{"compound": "Cu₂YTe₃", "space_group": "C2/m, #12", "method": "hybrid DFT (HSE06)", "density [g/cm³]": 6.00, "energy above competing phases [meV/atom]": 82}
{"compound": "AlAg₂BSe₄", "space_group": "I4̄, #82", "system": "(103) facet", "method": "DFT (r2SCAN)", "surface energy [J/m2]": 0.40}
{"compound": "AlLuO₃", "space_group": "Pnma, #62", "system": "interstitial Na (Naᵢ)", "method": "r2SCAN, against HSE06's band edges", "defect's donor level, below the conduction-band bottom [eV]": 1.68, "defect's deepest level, from the nearer band edge [eV]": 1.68}
{"compound": "Tl2SiSe3", "space_group": "P-1", "method": "r2SCAN+rVV10", "bulk modulus [GPa]": 22}